First-principles data

At the LAK on r2SCAN geometries level, an O atom (bonded to 1 In, 1 Ga and 2 Zn at 1.84 to 2.34 Å) in low-density amorphous structure of InGaZnO4 at 5.53 grams per cubic centimetre (pristine, quenched model 2) (remark: such values missed their lab check; a learned potential made the glass) shows a nuclear quadrupole coupling constant C_Q of ¹⁷O of 3.35 MHz.